Simulation summary

compound	space group	method	remark	E_mix (ref. Ca₃SiO and Ca₃SnO, both Pnma) [meV per atom]
Ca6SnSiO2	I4/mmm	DFT-PBEsol	doubtful: the cell and its end members may not have kept one structure	6.270